A struck P lattice atom in cubic GaP (F-43m) (single 13.1 eV recoil event, 4 Ga nearest neighbours, 144-atom supercell at 0 K, initial velocity ~3° from [100] and 52° from the vector to one of those neighbours, aimed to miss the Ga atom 4.2 Å ahead by 1.8 Å) was studied in r²SCAN molecular dynamics, where its distance of the struck atom from its site (at 3.76 fs) equals 0.34 Å, its distance of the struck atom from its site (at 5.04 fs) equals 0.45 Å, its distance of the struck atom from its site (at 7.69 fs) equals 0.67 Å, its distance of the struck atom from its site (at 12.04 fs) equals 1.00 Å, its distance of the struck atom from its site (at 17.01 fs) equals 1.33 Å and its distance of the struck atom from its site (at 26.73 fs) equals 1.88 Å.

A recoiling Sb atom in GaSb (F-43m) (bonded to 4 Ga, 144-atom cell at 0 K, kicked about 3° off [111], 68° from pointing at a bonded neighbour, on a line that passes 2.3 Å from the Ga atom 4.5 Å ahead, one trajectory after a recoil of 11.9 eV) was studied in r²SCAN molecular dynamics, where its distance of the struck atom from its site (at 865.92 fs) equals 5.20 Å.

Within r²SCAN molecular dynamics, a struck N lattice atom in Si2N2O (single 29.7 eV recoil event, 200-atom sinoite supercell with a > b > c at 0 K, struck atom 3-fold coordinated by Si, momentum along [0.71 -0.33 1], at 32° to the direction of a bonded atom, initial line of flight passing 0.9 Å from the Si atom 1.4 Å ahead) is found to have a distance of the struck atom from its site (at 26.31 fs) of 3.08 Å, a distance of the struck atom from its site (at 38.43 fs) of 4.14 Å, a distance of the struck atom from its site (at 57.6 fs) of 5.15 Å, a distance of the struck atom from its site (at 87.22 fs) of 5.98 Å, a distance of the struck atom from its site (at 132.2 fs) of 5.83 Å and a distance of the struck atom from its site (at 196.45 fs) of 5.34 Å.

Within r²SCAN molecular dynamics, a struck As lattice atom in cubic AlAs (F-43m) (one 46.9 eV recoil event along [-0.08 -1 -0.75] in a 144-atom cell at 0 K, 4-fold coordinated by Al, launched 33° from the vector to a bonded neighbour, initial line of flight passing 0.6 Å from the As atom 4.0 Å ahead) is found to have a distance of the struck atom from its site (at 6.19 fs) of 0.67 Å, a distance of the struck atom from its site (at 8.32 fs) of 0.90 Å, a distance of the struck atom from its site (at 12.82 fs) of 1.34 Å, a distance of the struck atom from its site (at 17.67 fs) of 1.78 Å, a distance of the struck atom from its site (at 26.88 fs) of 2.54 Å and a distance of the struck atom from its site (at 40.86 fs) of 3.18 Å.

A struck Sb lattice atom in Sb2Te3 (tetradymite structure, site with 6 Te neighbours, 140 atoms, T = 0 K, r2SCAN+rVV10 lattice, knock-on along [-0.07 1 -0.93 -0.04] at 44° to the closest bond direction, path passing 2.0 Å from the Sb atom 3.8 Å ahead, one run, E_PKA = 9.95 eV) was studied in r²SCAN molecular dynamics, where its distance of the struck atom from its site (at 863.26 fs) equals 2.02 Å.

Within r²SCAN molecular dynamics, a struck W lattice atom in WS2 (2H, 6-fold S-coordinated, 150 atoms at 0 K, r2SCAN+rVV10 cell, knock-on direction ~3° off [10-10], 65° off a bond direction, 1.4 Å miss distance to the W atom 2.8 Å downstream, E_PKA = 35.7 eV, one trajectory) is found to have a distance of the struck atom from its site (at 1055.81 fs) of 2.40 Å.

A struck Se lattice atom in WSe2 (2H stacking, CN = 3 (W), 150-atom cell, 0 K, cell parameters from r2SCAN+rVV10, launched in the [-1 0.04 0.96 0.42] direction, 4° off the nearest bond, miss distance 0.2 Å from the W atom 2.5 Å in front, one MD trajectory, 35.7 eV PKA) was studied in r²SCAN molecular dynamics, where its distance of the struck atom from its site (at 694.97 fs) equals 0.50 Å and its distance of the struck atom from its site (at 1040.55 fs) equals 0.64 Å.

Within r²SCAN molecular dynamics, a struck Si lattice atom in hexagonal SiC (P6_3mc) (4H polytype, PKA on one of the inequivalent sites with 4 C nearest neighbors, 192-atom supercell at 0 K, recoil along [1 -0.61 -0.39 0.7], 33° from the direction to a bonded neighbor, impact parameter 0.7 Å with the Si atom 3.0 Å ahead, single trajectory at a PKA energy of 81 eV) is found to have a distance of the struck atom from its site (at 415.01 fs) of 0.11 Å.

Within r²SCAN molecular dynamics, a recoiling O atom in InGaZnO4 (layered, Ga/Zn-ordered structure, axes b < a < c, bonded to 2 Ga and 2 Zn, 182-atom cell at 0 K, kicked along [1 -0.3 -0.75], 42° from pointing at a bonded neighbour, on a line that passes 0.3 Å from the O atom 2.6 Å ahead, one trajectory after a recoil of 24.8 eV) (remark: may be off, as a trajectory didn't conserve energy well) is found to have a distance of the struck atom from its site (at 28.01 fs) of 2.60 Å, a distance of the struck atom from its site (at 42.02 fs) of 2.26 Å, a distance of the struck atom from its site (at 62.42 fs) of 1.72 Å, a distance of the struck atom from its site (at 93.19 fs) of 1.13 Å, a distance of the struck atom from its site (at 138.79 fs) of 0.28 Å and a distance of the struck atom from its site (at 209.22 fs) of 0.13 Å.

Within r²SCAN molecular dynamics, a struck Mo lattice atom in MoS2 (2H stacking, CN = 6 (S), N = 150 atoms, T = 0 K, lattice from r2SCAN+rVV10, recoil tilted ~3° from [-1010], 38° from the vector to a bonded atom, impact parameter b = 1.5 Å for the S 1.9 Å downrange, E_PKA = 42.8 eV, single run) is found to have a distance of the struck atom from its site (at 6.14 fs) of 0.56 Å, a distance of the struck atom from its site (at 10.11 fs) of 0.89 Å, a distance of the struck atom from its site (at 14.62 fs) of 1.22 Å, a distance of the struck atom from its site (at 19.99 fs) of 1.53 Å, a distance of the struck atom from its site (at 31.39 fs) of 2.00 Å and a distance of the struck atom from its site (at 45.82 fs) of 2.40 Å.